Simulation summary

| formula | symmetry | case | functional | remark | result |
|---|---|---|---|---|---|
| bare surface of noncrystalline InGaZnO4 | - | etch step SF4(g) → F (on 1 Ga) + SF3 (on 1 O) (SF4 breaking its S-F bond), lateral cell size: 1.16 nm² | r2SCAN+rVV10 | one patch of a glass that a learned potential made | zero-point energy correction to the adsorption energy prior to reaction 0.02 eV; zero-point term in the energy of reaction, referenced to the separated reactants 0.02 eV |
| cubic boron arsenide | - | chlorine-for-arsenic substitution, charge q = 0, 2S = 2 | r2SCAN + T-matrix and Boltzmann transport | this method missed its lab check; leaves out scattering by the defect's spin or reorientation | defect concentration nd that lowers κL by 10% at 300 K 4.9e+17 per cm³; defect concentration nd that lowers κL by 50% at 300 K 5e+18 per cm³ |
| reaction 3 Ir(CH2CHCH2)(CO)3(g) + 5 SiH3N(CH3)2(g) → Ir3Si5(s) + 3 CH3CHCH2(g) + 5 CH3NCH2(g) + 9 CO(g) + 17/2 H2(g) | - | - | RPBE//rev-vdW-DF2 | this method missed its lab check, putting depositions too far uphill | E_elec(products) − E_elec(reactants) 4.92 eV; reaction free energy at 200 °C with each gas at 1 bar -7.38 eV; reaction free energy at 300 °C with each gas at 1 bar -9.64 eV; reaction free energy at 400 °C with each gas at 1 bar -11.90 eV |
| α-cristobalite SiO2(101) with a single-silanol density of 4.9 nm⁻² | - | band of the O-H stretch of weakly hydrogen-bonded OH bonded to Si (the higher in wavenumber of 2 such; 4 modes per cell) at the reacting site after the step O-H* + MoOCl4 → O-MoOCl3* + HCl, slab model with a cell area of 1.6 nm² | GGA-PBEsol | the product may have lower forms | average length of the stretching bonds 0.977 Å |
| Mo (110), bare | - | reaction [S]* + MoO2Cl2 → Cl* + [S]MoO2Cl* at a full inhibitor layer of hexanethiol (bound by HexSH → C6H13* + S* + ½ H2; 2.6 per nm²), 1.54 nm² periodic slab model | r2SCAN+rVV10 | not checked against measurements | reaction energy from the separated reactants to the adsorbed products -2.20 eV; reaction energy including product desorption, relative to the separated reactants 3.78 eV |
| In-Ga-Zn oxide (amorphous, 3:1:1 metal atomic ratio) | - | O atom (of a hydroxyl; neighbours In at 2.14 Å (which has 6 O), In at 2.34 Å (6 O), In at 2.43 Å (5 O); H at 0.969 Å; 0.97 Å from the defect) at interstitial H (charge +1; as a hydroxyl; nearest metals In at 2.5 Å, In at 2.8 Å, In at 2.9 Å, In at 3.1 Å and In at 3.1 Å) | HSE06 on r2SCAN geometries | such values missed their lab check; a learned potential made the glass | ¹⁷O quadrupole coupling constant (C_Q) -5.82 MHz; electric field gradient asymmetry parameter 0.80 |
| hexagonal lanthanum oxide | - | yttrium-for-lanthanum substitution, spin magnetic moments of 0 and 1 μB in charge states 0 and -1, respectively | HISS | the host also self-traps holes; such values missed their lab check | full width at half maximum of the emission band at 0 K for hole capture at charge -1 0.48 eV |
| reaction W(CH3)2* + O* → W(CH2)(CH3)* + OH* on the W(110) surface | - | - | r2SCAN+rVV10//rev-vdW-DF2 | the same calculation in rev-vdW-DF2 missed its lab check | activation energy relative to the separately adsorbed reactants 1.46 eV |
| alpha-Al2O3 | R-3c | La on Al's site, charge 0 | r2SCAN meta-GGA | such values missed their lab check | initial-state O 1s core-level binding-energy shift relative to the perfect crystal, averaged over 3 atoms 2.1 Å from the defect center -0.38 eV; initial-state O 1s core-level binding-energy shift relative to the perfect crystal, averaged over 3 atoms 2.5 Å from the defect center -0.43 eV; initial-state O 1s core-level binding-energy shift relative to the perfect crystal, averaged over 3 atoms 2.9 Å from the defect center 0.33 eV; initial-state O 1s core-level binding-energy shift relative to the perfect crystal, averaged over 3 atoms 3.1 Å from the defect center 0.17 eV |
| O–H⁺ bonded proton at the (010)-plane 180° domain wall in Pca2₁ orthorhombic ZrO2 | - | Pbca-type wall (tetragonal X2⁻ mode changes sign, polar layers in register), net charge +1, defect at fractional position (0.25, 0.75, 0.25) of the nonpolar parent, O site with CN = 3, wall area 54 Å² per defect, wall migration by the shift-across path (O crosses the cation plane) | r2SCAN+rVV10 | not checked against measurements | DW migration barrier, defect-free, same wall area 0.656 eV |
| 4H-silicon carbide | - | carbon divacancy, 4H phase, +2 charge state, occupying two C sites, one coordinated by 4 Si at 1.89 Å and the other by 4 Si at 1.88–1.90 Å | r2SCAN meta-GGA | such values missed their lab check; the frozen core may make Si's shifts 10 to 20% too large | initial-state Si 2p core-level binding energy shift relative to the pristine crystal for an atom 1.3 Å from the defect center 0.92 eV; initial-state Si 2p core-level binding energy shift relative to the pristine crystal for an atom 2.1 Å from the defect center 1.35 eV; initial-state Si 2p core-level binding-energy shift relative to the perfect crystal, averaged over 2 atoms 2.5 Å from the defect center 1.39 eV; initial-state Si 2p core-level binding-energy shift relative to the perfect crystal, averaged over 2 atoms 3.1 Å from the defect center 1.29 eV; initial-state Si 2p core-level binding energy shift relative to the pristine crystal for an atom 3.3 Å from the defect center 0.38 eV |
| w-AlN:Y with Y at 33.3% of cation sites | - | (0001) film, -2% biaxial strain, one Al32Y16N48 SQS | DFT-LDA | the same calculation in r2SCAN+rVV10 missed its lab check | electromechanical coupling factor kt² 10.1 % |
| clean (111)-oriented platinum surface | - | one impact of a neutral 4 eV Xe atom, 45° off normal, 0 K slab, initial line of flight 1.31 and 1.61 Å from two Pt atoms of the top layer, depth z positive into the slab from the outermost host atom | r2SCAN molecular dynamics | one trajectory, not a mean | instantaneous penetration depth of the projectile at 161 fs -1.98 Å; instantaneous penetration depth of the projectile at 173 fs -1.99 Å; instantaneous penetration depth of the projectile at 245 fs -2.62 Å; instantaneous penetration depth of the projectile at 305 fs -3.34 Å; instantaneous penetration depth of the projectile at 335 fs -3.70 Å; instantaneous penetration depth of the projectile at 407 fs -4.54 Å |
| N(CH3)2/Al3Ti(110) adlayer system with Al termination | - | periodic surface cell of 1.4 square nanometres | rev-vdW-DF2 | the surface itself rearranges; may be far too high, as forms that rebuild the surface were set aside | Φ at 7.1 adsorbates per nm² 2.63 eV |
| O-vacancy defect with both H and F introduced, close to the am-SiO2/am-InGaZnO4 interface in model 2 | - | 1.7 Å from interface 1 on the amorphous SiO2 side | HISS | one site in one model; not checked against measurements | binding energy (positive if bound) relative to a free H atom and a free F atom (charge 0 before and after) 9.39 eV; binding energy (positive if bound) relative to a free H atom and a free F atom (Fermi level at the CBM of amorphous InGaZnO4) 9.39 eV |
| Ru(0001) with 1.0 F/nm² on the terrace | - | etch step *RuO3 + *F → RuO3F(g) (the Ru is an adatom, and takes F from the terrace), in-plane supercell area: 1.01 nm2 | rev-vdW-DF2//r2SCAN+rVV10 | not checked against measurements; a structure isn't fully relaxed; other bonds change too; the open-shell product is less sure | energy cost of releasing the gaseous product from its lowest adsorbed form found 5.09 eV |